{"compound": "pristine RuAl (110) facet", "system": "surface Al atom (bonded to 6 Ru and 3 Al, and to F of the adsorbate; level with the adsorbate-free surface's top heavy atom) beside reacted ClF3 (split into Cl (on Al and Ru), F (on Al and Ru) and 2 × F (on Al)), coverage 1.00 per nm²", "method": "r²SCAN+rVV10", "remark": "other products may be lower", "length of the shortest aluminum–ruthenium bond [angstrom]": 2.51, "length of the longest aluminum–ruthenium bond [angstrom]": 2.78, "shortest Al–Al bond length [angstrom]": 2.84, "upper end of the Al–Al bond-length range [angstrom]": 3.02, "d(Al–F_ads) [angstrom]": 1.76}